First-principles data

## KRe2O4F7 (space group P2/c)
r²SCAN+rVV10 results
shear modulus: 14.5 GPa
Young's modulus: 35.7 GPa
Poisson ratio: 0.23
density: 5.27 g/cm³
hydrostatic bulk modulus: 22.0 GPa
universal anisotropy index: 0.14

## Sc4PtGa12 (space group Im-3m, No. 229)
DFT (r2SCAN) results
shear modulus: 55.7 GPa
Young's modulus: 140 GPa
Poisson ratio: 0.26
density: 6.95 g/cm³
hydrostatic bulk modulus: 97.3 GPa
universal anisotropy index: 0.01

## Na2Cu(OH)4 (space group Pna21)
DFT (r2SCAN) results
shear modulus: 25.8 GPa
Young's modulus: 63.9 GPa
Poisson ratio: 0.24
density: 2.97 g/cm³
hydrostatic bulk modulus: 40.1 GPa
universal anisotropy index: 0.22

## SrSi6 (space group Cmcm, No. 63)
DFT (r2SCAN) results
shear modulus: 55.4 GPa
Young's modulus: 135 GPa
Poisson ratio: 0.22
density: 3.15 g/cm³
hydrostatic bulk modulus: 80.2 GPa
universal anisotropy index: 0.16

## ZnAl (space group Cm, No. 8)
DFT (r2SCAN) results
shear modulus: 31.6 GPa
Young's modulus: 84.7 GPa
Poisson ratio: 0.34
density: 5.02 g/cm³
hydrostatic bulk modulus: 89.0 GPa
universal anisotropy index: 1.2

## Mg8Ir4B (space group Fd-3m, No. 227)
DFT (r2SCAN) results
shear modulus: 37.7 GPa
Young's modulus: 100 GPa
Poisson ratio: 0.33
density: 7.20 g/cm³
hydrostatic bulk modulus: 95.7 GPa
universal anisotropy index: 0.02

## PtAg4Au3 (space group C2/m, No. 12)
DFT (r2SCAN) results
shear modulus: 30.4 GPa
Young's modulus: 84.9 GPa
Poisson ratio: 0.40
density: 14.8 g/cm³
hydrostatic bulk modulus: 139 GPa
universal anisotropy index: 0.75

## Sr3UO6 (space group P21/c)
DFT (r2SCAN) results
shear modulus: 45.2 GPa
Young's modulus: 118 GPa
Poisson ratio: 0.31
density: 6.13 g/cm³
hydrostatic bulk modulus: 101 GPa
universal anisotropy index: 0.24

## Ca3AlO (space group Pm-3m, No. 221)
DFT (r2SCAN) results
shear modulus: 32.2 GPa
Young's modulus: 80.9 GPa
Poisson ratio: 0.25
density: 2.42 g/cm³
hydrostatic bulk modulus: 55.0 GPa
universal anisotropy index: 1.6

## MgGa2S4 (space group I-42m, No. 121)
DFT (r2SCAN) results
shear modulus: 23.7 GPa
Young's modulus: 60.8 GPa
Poisson ratio: 0.29
density: 3.15 g/cm³
hydrostatic bulk modulus: 46.3 GPa
universal anisotropy index: 2.1

## C18H48GeSi4 (space group R3)
r²SCAN+rVV10 results
shear modulus: 5.4 GPa
Young's modulus: 13.8 GPa
Poisson ratio: 0.28
density: 1.19 g/cm³
hydrostatic bulk modulus: 10.2 GPa
universal anisotropy index: 0.96

## ScRuRhGa (space group Pmmm, No. 47)
DFT (r2SCAN) results
shear modulus: 79.2 GPa
Young's modulus: 208 GPa
Poisson ratio: 0.31
density: 8.98 g/cm³
hydrostatic bulk modulus: 182 GPa
universal anisotropy index: 0.19